Calculated properties

otherwise hydrogen-terminated Si(110) surface, loss peak (mostly the Si-H stretch of SiH bonded to three Si) in the infrared difference spectrum (after less before, reacting groups only, field normal to the surface, 20 cm-1 line width) of the step SiHCl3(g) → SiCl3* + H* (at two bonded surface atoms (bare Si and bare Si)), in-plane cell area of 1.3 nm² by r²SCAN+rVV10 (remark: not checked against measurements; this method's intensities are noisy on Si and Ge, and weak ones by twofold or more; the product may have lower forms) -> IR intensity loss per cell (equivalent single line of the same peak height) 30 km/mol
reaction Ir(acac)3* → Ir(CH3C(O)CC(CH3)O)(acac)2* + H* on Ir(111) precovered with 15.5 Si per nm², 1.61 nm² cell, acac: acetylacetonate by harmonic transition-state theory on rev-vdW-DF2 (remark: this method missed its lab check on clean surfaces' barriers; an adsorbed state may be short-lived) -> log10 of the site-normalized backward rate constant in s⁻¹ at unit coverages, 300 °C -6.6
β-Si3N4(0001) with 6.0 NH2 and 6.0 NH per nm², Cl atom (bonded to Si; Cl-Si 2.04 Å; one of 4 alike) of intact adsorbed Si2Cl6, coverage 0.67 per nm² by HSE06 ΔSCF on r²SCAN+rVV10 geometries (remark: its lab check passed, but had no case like this) -> E_B(Cl 2p3/2) (adsorbate-free surface E_vac = 0, calibrated to one experimental line) 203.91 eV
indium zinc oxide (amorphous, 1 In per 3 Zn), O atom (bonded to 4 In; 3.63 Å from the defect) at interstitial H (charge +1; as a hydroxyl; nearest metals Zn at 2.4 Å, Zn at 2.5 Å, Zn at 2.6 Å, In at 2.7 Å and Zn at 2.8 Å) by r2SCAN (remark: not checked against measurements; a learned potential made the glass; includes a lasting rearrangement of the glass; without the cell's charged background, about 0.2 eV higher per unit of positive charge; with the core hole its sign may differ) -> initial-state ΔBE(O 1s) vs. the O mean in the defect-free film 0.10 eV, initial-state chemical shift of the O 1s XPS binding energy from the same atom's defect-free value 0.08 eV
SbBr3 adsorbed on bare Cu(111), coverage 1.14 per nm², intact by rev-vdW-DF2 (remark: the same calculation in r2SCAN+rVV10 missed its lab check; at best metastable, as a reacted form is lower in r2SCAN+rVV10) -> E_slab+ads − E_slab − E_ads,free -0.84 eV
Ru(10-15) bearing a Cp adlayer, in-plane cell area 1.35 nm² by RPBE//rev-vdW-DF2 (remark: not checked against measurements; a forced packing, past saturation) -> ΔE_f per adsorbate at 5.2 nm^-2 vs. CH4(g) and H2(g), mean 7.11 eV
hydroxylated monoclinic ZrO2(-111) facet bearing 4.5 bridging OH groups per square nanometer, reaction MoO2Br2 → MoO2Br* + Br*, lateral cell area 1.33 nm², under 10 Pa of gas by transition-state theory on r²SCAN+rVV10 (remark: this method missed its lab check on sticking probabilities; an approximate top, which may be no true saddle; an unconfirmed saddle; includes a rearrangement of the surface; the adsorbed molecule has a nearly broken bond; the product can fall back, so it assumes a further step that takes 1 s; with estimated vibrations) -> base-10 logarithm of the per-site net rate in s⁻¹ at 150 °C, assuming no competing reactions -0.6, base-10 logarithm of the per-site net rate in s⁻¹ at 250 °C, assuming no competing reactions -0.6, base-10 logarithm of the per-site net rate in s⁻¹ at 350 °C, assuming no competing reactions -0.5, base-10 logarithm of the per-site net rate in s⁻¹ at 450 °C, assuming no competing reactions -0.5
gas-phase dissociative ionization e⁻ + GaMe(NiPr2) → GaMe + NiPr2⁺ (rearranged) + 2 e⁻ by ωB97M-V//ωB97X-D3(BJ) (remark: not checked against measurements) -> thermochemical threshold at 0 K 6.51 eV
[Pb(NH2OH)(H2O)5]2+ (solvent: water), pentagonal pyramidal, singlet, ligand bound by 1 O on N, protonated at amine N; ligand, in any protonation state: hydroxylamine by B3LYP-D4/C-PCM with 12 explicit outer waters -> mean bond length from Pb to the ligand's O on N 2.404 Å, mean Pb–O(water) bond distance 2.705 angstrom, hydrogen-bond number N_HB (donor: solute, acceptor: outer waters) 12, number of hydrogen bonds accepted from outer-sphere water molecules 5
tetragonal TaTe4 (tantalum telluride) (P4/mcc), structure optimized with r2SCAN by HSE06 (remark: without dispersion, so weakly bound layers or chains may lie too far apart) -> ρλ along the a axis at constant λ 73.1 ×10⁻¹⁶ Ω m², c-axis ρ₀λ figure of merit in the constant-mean-free-path approximation 22.7 ×10⁻¹⁶ Ω m², resistivity × mean free path (constant MFP, based on direction-averaged conductivity) 42.0 ×10⁻¹⁶ Ω m²
amorphous InGaZnO4, Ga atom (bonded to 4 O; 3.27 Å from the defect) at interstitial H (charge +1; as a hydroxyl; nearest metals Ga at 2.5 Å, In at 2.6 Å, In at 2.8 Å, Zn at 2.8 Å and Ga at 2.8 Å) by r2SCAN (remark: not checked against measurements; a learned potential made the glass; without the cell's charged background, about 0.2 eV higher per unit of positive charge; with the core hole its sign may differ) -> initial-state ΔBE(Ga 1s) vs. the Ga mean in the defect-free film 0.51 eV, initial-state chemical shift of the Ga 1s XPS binding energy from the same atom's defect-free value 0.03 eV
amorphous In-Ga-Zn oxide (In:Ga:Zn = 1:2:1), Ga atom (with a share of the trapped electrons; neighbours O at 1.84, 1.91 and 1.97 Å; nearest metal In at 2.55 Å; 2.6 Å from the defect) at an O vacancy holding one H (charge -1; as H on metal; the missing O was bonded to 1 In, 1 Ga and 1 Zn; nearest metals In at 2.0 Å, Zn at 2.1 Å, Ga at 2.6 Å, Ga at 3.2 Å and Zn at 3.5 Å) by r2SCAN (remark: a learned potential made the glass; metals trap two of the electrons, and in HSE06 such forms are almost never as stable as charge +1; includes a lasting rearrangement of the glass) -> n_s(defect) − n_s(no defect) within the same atom's sphere 0.11
aqueous conversion of [Ta(HPO4)(OH)4(H2O)]⁻ (octahedral, singlet, ligand bound by 1 phosphoryl O, protonated at phosphoryl O) to [Ta(H2PO4)(OH)5]⁻ (octahedral, singlet, ligand bound by 1 phosphoryl O, protonated at phosphoryl O ×2), balanced by liquid water; ligand, in any protonation state: phosphate by LC-ωPBE-D3(BJ)/SMD//B3LYP-D4 with no outer waters (remark: not checked against measurements) -> standard Gibbs energy change at 25 °C 3.4 kJ/mol
aqueous cleavage of the Si-N bond of Si(SiH3)(NH2)2-NHSiH3 (a cluster model of silicon-rich nitride) by water, associative pathway in pure water, 3 extra explicit H2O by ωB97M-V/SMD//B3LYP-D4 (remark: this method missed its lab check) -> ΔG(isolated reactants → Si–N cleavage TS4) at 25 °C 17.5 kJ/mol, relative free energy of the product complex (PC) at 25 °C, with the sum of the isolated reactants set to zero -34.0 kJ/mol
the gas-phase ion-pair formation e⁻ + AsH2(NEtMe) → AsH2⁻ + NEtMe⁺ (rearranged) + e⁻ by CCSD(T)//ωB97X-D3(BJ) (remark: not checked against measurements) -> thermochemical threshold at 0 K 6.26 eV
pristine aluminum (111) substrate, Cl atom (bonded to Zr, and to Al of the surface; one of 2 alike) of intact adsorbed ZrCl4, adsorbed at a surface density of 0.91 × 10¹⁴ per cm² by r²SCAN ΔSCF on r²SCAN+rVV10 geometries (remark: its lab check passed, but had no case like this) -> Cl 2p3/2 BE (vs. E_F, one-point calibration to experiment) 198.90 eV
SiHF adsorbed on Si-terminated C54-TiSi2(111) precovered with 17.6 Si per nm², 1.36 nm² cell by rev-vdW-DF2 (remark: this method missed its lab check on clean surfaces; the surface itself rearranges; the layer rearranges into a lower form than its reference; the layer has a lower arrangement that the search missed; the search may have missed a lower arrangement of the layer) -> formation energy relative to HF(g), SiH4(g) and H2(g) -2.09 eV, adsorption energy relative to that on the clean surface (positive = destabilized) -0.51 eV
conversion of the ring species cyclo[CH2CH2CH2CH2CH2CH2]* to cyclo[CH2CH2CH2CH2CH2CH]* with release of H* onto Mo(111) by harmonic transition-state theory on rev-vdW-DF2 (remark: this method missed its lab check on barriers) -> log10 of the rate constant of the forward reaction in s⁻¹ at 200 °C 8.1, log10 of the rate constant of the forward reaction in s⁻¹ at 300 °C 8.9, log10 of the rate constant of the forward reaction in s⁻¹ at 400 °C 9.4, log10 of the site-normalized backward rate constant in s⁻¹ at unit coverages, 300 °C 5.9, reactive sticking coefficient at 300 °C (log10) -1.3
Mg-Si codoped zincblende GaN with 4.17% and 4.17% of the cations replaced, respectively, stress-free, Ga44Mg2Si2N48 SQS supercell, one configuration by r²SCAN+rVV10 -> Ga effective coordination number 4.0, mean bond length around Ga 1.943 angstrom, Si effective coordination number 4.0, mean bond length around Si 1.774 angstrom, Mg effective coordination number 4.0, mean bond length around Mg 2.026 angstrom
vapor-phase elimination of atomic Cl from ZrCl(OH)3 to give Zr(OH)3 by PBE0-D3(BJ)//ωB97X-D3(BJ) (remark: not checked against measurements) -> bond dissociation energy D_0 5.09 eV
amorphous In-Ga oxide (In:Ga = 1:1), In atom (bonded to 6 O at 2.12 to 2.55 Å), defect-free, quenched sample 1 by LAK on r²SCAN geometries (remark: such values missed their lab check, which had only other elements; a learned potential made the glass) -> ¹¹⁵In nuclear quadrupole coupling constant (C_Q) -197 MHz
amorphous In-Ga-Zn oxide (In:Ga:Zn = 1:3:2), H atom (neighbours Zn at 1.63 Å (which has 3 O), Ga at 1.80 Å (4 O); nearest O at 2.51 and 2.52 Å) at interstitial H (charge -1; as H on metal; nearest metals Zn at 1.6 Å, Ga at 1.8 Å, Zn at 2.8 Å, Zn at 2.9 Å and Ga at 2.9 Å) by HSE06 on r²SCAN geometries (remark: such values missed their lab check, which had only other elements; a learned potential made the glass; usually not the lowest form at this charge) -> C_Q (e²qQ/h) of ²H 0.069 MHz, EFG asymmetry parameter η 0.32
HfZrO4 (Pc), vacancy of Hf next to a vacancy of O, polar orthorhombic phase, Hf and Zr in alternate (001) planes, charge -3, spin 1/2, on the O site with 2 Hf and 1 Zr at a mean 2.11 Å, about C1 symmetry, nucleus: O with 2 Hf at 2.10 to 2.32 Å and 2 Zr at 2.14 to 2.25 Å, 2.25 Å from the atom with the most spin by r²SCAN on HSE06 geometries -> eQV_zz/h at the ¹⁷O nucleus -1.25 MHz, Voronoi atomic spin population ρ 0.076 electrons
tetragonal MoSi2 (molybdenum silicide) (I4/mmm), molybdenum-on-silicon antisite defect (MoSi) by RPBE + defect scattering theory (remark: not checked against measurements; only the initial slope, as a whole at.% may add far less; may not be converged with the cell's size; it's magnetic in only some functionals) -> direction-averaged residual resistivity per atomic percent in the dilute limit 40.9 μΩ cm per at.%
180° domain wall on the (11-20) plane in wurtzite CdSe, armchair 180° wall, a-lattice strained biaxially by +3%, ⊥ P_s by r²SCAN+rVV10 (remark: not checked against measurements; small changes of the gap are unreliable) -> calculated electronic band gap (of a single domain, on the supercell's k-mesh) 0.96 eV, calculated electronic band gap (with the walls, on the supercell's k-mesh) 0.96 eV, valence band maximum relative to that of a single domain 0.02 eV, conduction band edge relative to a single domain's 0.02 eV
indium gallium oxide (amorphous, 2 In per 1 Ga), In atom (bonded to 4 O; 3.23 Å from the defect) at an O vacancy holding two H (charge +2; as one H on metal and a hydroxyl; the missing O was bonded to 3 In and 1 Ga; nearest metals In at 2.1 Å, Ga at 2.1 Å, In at 2.4 Å, In at 2.6 Å and In at 3.3 Å) by r2SCAN (remark: such values missed their lab check, which had only other elements; a learned potential made the glass; the sign means little, as η is near 1) -> ¹¹⁵In nuclear quadrupole coupling constant (C_Q) 93 MHz, EFG asymmetry parameter η 0.98
gas-phase reaction BiH2Ph → BiH + C6H6 by transition-state theory on PBE0-D3(BJ) (remark: not checked against measurements; the products need a change of spin) -> log10 of the first-order rate coefficient at the high-pressure limit, in s⁻¹, at 200 °C 0.4, log10 of the first-order rate coefficient at the high-pressure limit, in s⁻¹, at 300 °C 2.6, log10 of the first-order rate coefficient at the high-pressure limit, in s⁻¹, at 400 °C 4.2
tetragonal W2N (tungsten nitride) (I41/amd), copper interstitial defect (Cu_i) by optB86b-vdW on r²SCAN geometries (remark: not checked against measurements; the host's order may not be its lowest; it pushes an atom of N off its site) -> Cu defect formation energy (reference: elemental bulk Cu) 3.96 eV
sinoite (Si2N2O), nitrogen-on-oxygen antisite defect (NO), charge 0, spin 1/2, about Cs symmetry, nucleus: N with 3 Si at 1.72 Å, 2.65 Å from the atom with the most spin, mean of 2 alike by r²SCAN on HSE06 geometries (remark: in a test radical the isotropic part was over 25% off the all-electron value) -> ¹⁴N isotropic hyperfine coupling constant 9.79 MHz, ¹⁴N anisotropic hyperfine constant b (A∥ = a + 2b) 3.49 MHz
the reactant complex of the gas-phase silylation RuCl2(CO)3 + Si2H6 → Ru(SiH3)Cl(CO)3 + SiH3Cl, singlet by ωB97X-D3(BJ) -> silicon–chlorine distance for the bond that the reaction forms 3.22 angstrom, MBO(Si–Cl) for the bond formed during the reaction 0.06
gas-phase reaction GeH3(tBu) → GeH2 + isobutane by transition-state theory on CCSD(T)//PBE0-D3(BJ) (remark: not checked against measurements) -> log10 of the first-order rate coefficient at the high-pressure limit, in s⁻¹, at 200 °C -12.2, log10 of the first-order rate coefficient at the high-pressure limit, in s⁻¹, at 300 °C -7.6, log10 of the first-order rate coefficient at the high-pressure limit, in s⁻¹, at 400 °C -4.4
amorphous In-Ga-Zn-O (In:Ga:Zn = 2:2:1), In atom (neighbours O at 2.09, 2.10 and 2.17 Å; H at 1.75 Å; nearest metal In at 3.42 Å; 1.75 Å from the defect) at interstitial H (charge -1; as H on metal; nearest metals In at 1.7 Å, In at 3.1 Å, In at 3.2 Å, Ga at 3.4 Å and Ga at 3.5 Å) by LAK ΔSCF on r²SCAN geometries (remark: not checked against measurements; a learned potential made the glass; usually not the lowest form at this charge; includes a lasting rearrangement of the glass; without the cell's charged background, about 0.2 eV higher per unit of positive charge) -> In 3d core-level shift (CLS) from the mean In binding energy in the pristine film -0.08 eV